Crystal	Symmetry	Theory	Result
Heusler Cu2TiIn	Fm-3m	DFT (r2SCAN)	D(EF) 0.45 per eV per atom
Sr3ScIrO6	R-3c	DFT (r2SCAN)	modulus of elasticity in shear 67.4 GPa; elastic modulus 171 GPa; transverse contraction ratio 0.27; density 6.58 g cm⁻³; bulk modulus 125 GPa; universal anisotropy 0.24
Sc6AuGa5	No. 65	DFT (r2SCAN)	plasma frequency 2.72 eV; root mean square (RMS) electron velocity on the Fermi surface 3.03 ×10⁵ m/s; bulk resistivity × electron mean free path 22.7 ×10⁻¹⁶ Ω m²; minimum plasma frequency 2.41 eV; Drude plasma energy (maximum over directions) 2.99 eV; resistivity–mean free path product along the best axis 19.0 ×10⁻¹⁶ Ω m²
Sr2PdZn3Ge4	No. 115	DFT (r2SCAN)	unscreened Drude plasma energy 4.91 eV; minimum principal-axis bare plasma energy ħω_p,min 3.21 eV; position of the lowest plasmon resonance 13.61 eV; −ε′/ε″ (633 nm) 0.11; solar energy absorption of an opaque layer 37 %; T_vis of a 10 nm film 37 %
K2SrPaSe4	No. 10	r2SCAN+rVV10	potassium 3p occupation number per atom 6.0; band center ε_3p − E_VBM of occupied K states -14.43 eV; protactinium 6d occupation number per atom 2.4; protactinium 5f occupation number per atom 1.8; band center ε_5f − E_VBM of occupied Pa states -0.94 eV; selenium 4p occupation number per atom 4.9
WNi6Pd	No. 123	DFT (r2SCAN)	closest Ni–Ni contact distance 2.50 Å; nearest-neighbour bond length d(W–Ni) 2.50 Å; nearest-neighbour bond length d(Ni–Pd) 2.54 Å
Zr3Ni3Sb4	No. 220	DFT (r2SCAN)	modulus of elasticity in shear 69.0 GPa; elastic modulus 176 GPa; transverse contraction ratio 0.27; density 8.28 g cm⁻³; bulk modulus 128 GPa; universal anisotropy 0.03
GaMoO4	No. 109	GW (G0W0 from r2SCAN)	calculated electronic band gap 1.9 eV